Compound, Space group, Method, Volume [Å³ per atom]
Sr-Zn-Ga compound SrZn4Ga3, "P4/mmm, No. 123", r2SCAN, 19.0
La2CuSnS5 (lanthanum copper tin sulfide), "Cmc21, No. 36", r2SCAN, 22.0